DFT results

We ran LDA on r2SCAN geometries on 1/6[11-2](111) slip in Ru [#225] (εxx = εyy = +2%, with x and y in the plane) (remark: not checked against measurements) and found that its unstable SFE with out-of-plane relaxation only is 554 mJ/m² and its generalized stacking fault energy (GSFE) at the end of the slip path, relaxed only normal to the fault plane is -745 mJ/m².
When 1/2[1-10](111) slip in InP [#216] (shuffle-set slip) is calculated with HSE06 on r2SCAN geometries (remark: not checked against measurements), the unstable SFE with out-of-plane relaxation only is 1064 mJ/m².
When 1/2[1-10](110) slip in TiC [#225] is calculated with RPBE on r2SCAN geometries (remark: not checked against measurements), the unstable SFE with out-of-plane relaxation only is 2182 mJ/m².
When slip by 1/2[1-11] on (121) in CuAl2 [I4/mcm] (between atomic planes 1.17 Å apart) is calculated with r2SCAN (remark: not checked against measurements), the γ_usf, relaxed parallel as well as perpendicular to the slip plane is 893 mJ/m² and the fractional slip displacement at the energy maximum, with lateral as well as normal relaxation is 0.29.
When slip by [001] on (110) in Ta [Im-3m] is calculated with r2SCAN (remark: not checked against measurements), the unstable SFE with out-of-plane relaxation only is 1717 mJ/m², the normalised shear displacement at the peak of the γ-line, out-of-plane relaxation only is 0.5 and the τ_max (relaxed only along the normal) is 16.20 GPa.
We ran LDA on r2SCAN geometries on slip by 1/3[-1-123] on (11-22) in Re [P63/mmc] (remark: not checked against measurements) and found that its unstable SFE with out-of-plane relaxation only is 3068 mJ/m².
We ran LDA on r2SCAN geometries on 1/2[110](001) slip in PbS [#225] (d = 2.99 Å between the atomic planes on either side of the cut) (remark: not checked against measurements) and found that its unstable SFE with out-of-plane relaxation only is 329 mJ/m².
We ran HSE06 on r2SCAN geometries on 1/2[1-10](111) slip in Ge [#227] (shuffle set, normal strain of +3% (positive = tensile), energies as enthalpies at that constant normal stress) (remark: not checked against measurements; the cell has little or no gap) and found that its γ_usf, relaxed parallel as well as perpendicular to the slip plane is 1480 mJ/m².
When 1/6[11-2](111) slip in Ir [#225] (εxx = εyy = +2%, with x and y in the plane) is calculated with RPBE on r2SCAN geometries (remark: not checked against measurements), the unstable SFE with out-of-plane relaxation only is 628 mJ/m² and the generalized stacking fault energy (GSFE) at the end of the slip path, relaxed only normal to the fault plane is 309 mJ/m².
When 1/2[1-10](111) slip in Si [#227] (shuffle-set slip, εzz = −3% (z along the slip-plane normal), with the work term for the corresponding constant stress) is calculated with PBEsol on r2SCAN geometries (remark: not checked against measurements), the unstable SFE with out-of-plane relaxation only is 1317 mJ/m².
We ran LDA on r2SCAN geometries on 1/2[10-1](111) slip in CuAu [#123] (remark: not checked against measurements) and found that its γ_usf, relaxed parallel as well as perpendicular to the slip plane is 235 mJ/m².
When slip by 1/6[11-2] on (111) in BP [F-43m] (in the glide set) is calculated with LDA on r2SCAN geometries (remark: not checked against measurements), the unstable SFE with out-of-plane relaxation only is 2838 mJ/m² and the generalized stacking fault energy (GSFE) at the end of the slip path, relaxed only normal to the fault plane is 43.0 mJ/m².
We ran LDA on r2SCAN geometries on 1/3[-1-123](11-22) slip in Ti [#194] (remark: not checked against measurements) and found that its γ_usf, relaxed parallel as well as perpendicular to the slip plane is 803 mJ/m².
When shear displacement by [010] across the (101) plane in TiGe2 [#70] (slip between adjacent atomic layers 1.03 Å apart, cell setting with b < a < c) is calculated with LDA on r2SCAN geometries (remark: not checked against measurements), the unstable SFE with out-of-plane relaxation only is 2380 mJ/m².
We ran r2SCAN on 1/6[11-2](111) slip in AlSb [#216] (glide set, 2% biaxial compressive strain in the slip plane) (remark: not checked against measurements) and found that its unstable SFE with out-of-plane relaxation only is 1210 mJ/m², its normalised shear displacement at the peak of the γ-line, out-of-plane relaxation only is 0.5, its τ_max (relaxed only along the normal) is 16.19 GPa and its generalized stacking fault energy (GSFE) at the end of the slip path, relaxed only normal to the fault plane is 22.5 mJ/m².
We ran LDA on r2SCAN geometries on 1/3[1-100](0001) slip in GaP [#186] (cut through the narrowly spaced double layer, i.e. the glide set) (remark: not checked against measurements) and found that its unstable SFE with out-of-plane relaxation only is 1463 mJ/m² and its generalized stacking fault energy (GSFE) at the end of the slip path, relaxed only normal to the fault plane is -26.5 mJ/m².
We ran PBEsol on r2SCAN geometries on 1/2[1-11](110) slip in RuTi [#221] (remark: not checked against measurements) and found that its unstable SFE with out-of-plane relaxation only is 1821 mJ/m² and its generalized stacking fault energy (GSFE) at the end of the slip path, relaxed only normal to the fault plane is 1288 mJ/m².
We ran PBEsol on r2SCAN geometries on 1/3[-12-10](10-10) slip in ZnS [#186] (d = 2.20 Å between the atomic planes on either side of the cut) (remark: not checked against measurements) and found that its γ_usf, relaxed parallel as well as perpendicular to the slip plane is 809 mJ/m².
When 1/2[110](001) slip in SiC [#216] (d = 1.09 Å between the atomic planes on either side of the cut) is calculated with r2SCAN (remark: not checked against measurements), the unstable SFE with out-of-plane relaxation only is 7641 mJ/m², the normalised shear displacement at the peak of the γ-line, out-of-plane relaxation only is 0.5 and the τ_max (relaxed only along the normal) is 84.20 GPa.
We ran PBEsol on r2SCAN geometries on slip by 1/6[11-2] on (111) in Cu3Au [Pm-3m] (between atomic planes 2.19 Å apart, under 2% compressive biaxial strain in the plane) (remark: not checked against measurements) and found that its unstable SFE with out-of-plane relaxation only is 180 mJ/m² and its generalized stacking fault energy (GSFE) at the end of the slip path, relaxed only normal to the fault plane is 154 mJ/m².
We ran LDA on r2SCAN geometries on 1/3[-12-10](10-10) slip in CdS [#186] (interplanar spacing at the slip plane 2.35 Å, 2% biaxial tensile strain in the slip plane) (remark: not checked against measurements) and found that its unstable SFE with out-of-plane relaxation only is 671 mJ/m².
When slip by 1/2[1-10] on (111) in C [Fd-3m] (in the shuffle set, with 10×10²⁰ free electrons per cm³) is calculated with r2SCAN (remark: not checked against measurements), the unstable SFE with out-of-plane relaxation only is 8228 mJ/m², the normalised shear displacement at the peak of the γ-line, out-of-plane relaxation only is 0.5 and the τ_max (relaxed only along the normal) is 108.28 GPa.
When shear displacement by [001] across the (010) plane in SnO2 [#136] (d = 0.92 Å between the atomic planes on either side of the cut) is calculated with LDA on r2SCAN geometries (remark: not checked against measurements), the γ_usf, relaxed parallel as well as perpendicular to the slip plane is 2529 mJ/m².
When 1/2[1-10](111) slip in GaAs [#216] (shuffle-set slip) is calculated with r2SCAN (remark: not checked against measurements), the unstable SFE with out-of-plane relaxation only is 1350 mJ/m², the normalised shear displacement at the peak of the γ-line, out-of-plane relaxation only is 0.5 and the τ_max (relaxed only along the normal) is 11.29 GPa.
We ran PBEsol on r2SCAN geometries on 1/2[1-11](110) slip in NiGa [#221] (remark: not checked against measurements; the energy rises all the way to the end) and found that its unstable SFE with out-of-plane relaxation only is 521 mJ/m².
We ran RPBE on r2SCAN geometries on slip by 1/3[2-1-10] on (0001) in Be [P63/mmc] (remark: not checked against measurements) and found that its γ_usf, relaxed parallel as well as perpendicular to the slip plane is 804 mJ/m².
We ran RPBE on r2SCAN geometries on 1/2[1-10](111) slip in Cu [#225] (remark: not checked against measurements) and found that its unstable SFE with out-of-plane relaxation only is 464 mJ/m².
We ran LDA on r2SCAN geometries on 1/2[1-10](111) slip in ZnSe [#216] (shuffle-set slip) (remark: not checked against measurements) and found that its γ_usf, relaxed parallel as well as perpendicular to the slip plane is 751 mJ/m².
We ran HSE06 on r2SCAN geometries on 1/6[11-2](111) slip in InSb [#216] (glide set, 3% compressive strain normal to the slip plane, including the work done against the constant normal stress) (remark: not checked against measurements; the cell has little or no gap) and found that its unstable SFE with out-of-plane relaxation only is 1022 mJ/m² and its generalized stacking fault energy (GSFE) at the end of the slip path, relaxed only normal to the fault plane is 39.4 mJ/m².
When slip by 1/2[1-11] on (110) in WSi2 [I4/mmm] (between atomic planes 2.34 Å apart, under 3% tensile strain along the plane's normal, counting the work against that constant stress) is calculated with PBEsol on r2SCAN geometries (remark: not checked against measurements), the unstable SFE with out-of-plane relaxation only is 1986 mJ/m².
We ran r2SCAN on shear displacement by [010] across the (001) plane in TiSi2 [#70] (slip between adjacent atomic layers 2.13 Å apart, cell setting with b < a < c) (remark: not checked against measurements) and found that its unstable SFE with out-of-plane relaxation only is 2074 mJ/m², its normalised shear displacement at the peak of the γ-line, out-of-plane relaxation only is 0.31 and its τ_max (relaxed only along the normal) is 22.95 GPa.
We ran PBEsol on r2SCAN geometries on 1/2[1-10](111) slip in BN [#216] (shuffle set, normal strain of +3% (positive = tensile), energies as enthalpies at that constant normal stress) (remark: not checked against measurements; the crystal is soft or unstable, so it depends on the cell's height) and found that its unstable SFE with out-of-plane relaxation only is 6155 mJ/m².